Computed values

RPA@r²SCAN run on hexagonal Ti4C2PS in P-6m2 finished: ΔH_f = -1.23 eV/atom